{"formula": "gaseous HfH(iPr)3⁻", "case": "doublet, anion of: hydridotriisopropylhafnium", "xc": "ωB97X-D3(BJ)", "remark": "the ion is at best metastable", "lowest Hirshfeld spin population on one isopropyl ligand": 0.06, "highest Hirshfeld spin population on one isopropyl ligand": 0.07}